DFT results

EAM (force field) gives Pt2Cu4Al (C2/m) (remark: doubtful: it relaxed to a cell whose proportions differ from the given one's by over 8%) a B0 of 130 GPa.
DFT-PBEsol gives tetragonal ScRhIn5 (P4/mmm, no. 123) an elastic stiffness constant C33 of 133.9 GPa, an elastic stiffness constant C44 of 33.20 GPa, a Poisson's ratio νH in the Hill approximation of 0.319, a polycrystalline longitudinal elastic wave velocity vl of 4.032 km/s, a transverse acoustic velocity vT in polycrystalline form of 2.077 km/s and a Debye temperature derived from elastic moduli of 249.7 K.